Simulation summary

NbWTi2O8 (Cmm2), neutral hydrogen at an interstitial site (H_i), 24 atoms/cell / r²SCAN / greatest distance moved by any host atom: 0.317 Å
BaMg2S3 (Immm), (010) slab, 12.9 Å thick layer / HSE06 / average nearest-neighbour interatomic distance: 2.590 Å / height difference between the highest and lowest nuclei in the film: 10.69 Å / minimum interatomic distance: 2.421 Å
MoPd7 (I4/mmm), (100) surface, 3.9 Å film / r²SCAN / density of electronic states g(E) within roughly 0.2 eV on either side of the Fermi level: 0.837 states/eV per atom
ZrPd6Bi (P4/mmm), cadmium atom occupying a bismuth lattice site (CdBi), substitution level 1/4 / r²SCAN / density of electronic states g(E) within roughly 0.4 eV on either side of the Fermi level: 0.305 states/eV per atom
w-BN (P63mc), Se substituting for B, 1 in 24 / HSE06 / calculated largest energy gap near the Fermi level: 1.816 eV / calculated HOMO-LUMO gap: 0.000 eV / total spin magnetic moment of the cell: 1 μ_B / largest atomic spin magnetic moment: 0.355 μ_B; vs measured: undoped BN (phase not stated): band gap 6.4 eV (300 K, indirect)
Mg2CdZn4O7 (Cm) / HSE12s / calculated largest energy gap near the Fermi level: 3.045 eV / calculated HOMO-LUMO gap: 3.045 eV
V2Sn2S3Se5 (Cm), free-standing 2D crystal, layer number N = 1 / r2SCAN+D3(BJ) (remark: doubtful) / E_f: -0.60 eV/atom
Mn2AsSb (P-6m2), (11-20) slab, 3.7 Å thick layer / r²SCAN / E_surf: 0.58 J/m²
Y2Pt3PdGa4 (C222), zinc atom occupying a gallium lattice site (ZnGa) (site 2 of 3), substitution level 1/12 / HSE06 / density of electronic states g(E) within roughly 0.4 eV on either side of the Fermi level: 0.418 states/eV per atom
LaPd6Bi (P4/mmm) / optB88-vdW / density of electronic states g(E) within roughly 0.4 eV on either side of the Fermi level: 0.380 states/eV per atom
Sn3Ge2Se10 (P-3m1) / rVV10 / a-axis length: 3.903 Å / c-axis length: 28.95 Å
BaMg6Zn4 (P-6m2), neutral Mg vacancy (11-fold site), 33-atom cell, from the pure elements / OFR2 (remark: doubtful: it includes the strain energy of another functional's geometry) / energy of formation: 1.37 eV
Cu3Au-type Pt3Sn / vdW-DF-cx / density of electronic states g(E) within roughly 0.4 eV on either side of the Fermi level: 0.341 states/eV per atom
Sc4GaC2Bi (P-6m2) / r2SCAN+D3(BJ) / E_f: -0.78 eV/atom
Mg2SeTe (Cm) / HSE06 / calculated largest energy gap near the Fermi level: 2.970 eV / calculated HOMO-LUMO gap: 2.970 eV
Sc7InN8 (Pmmm) / HSE06 / calculated largest energy gap near the Fermi level: 1.308 eV / calculated HOMO-LUMO gap: 1.308 eV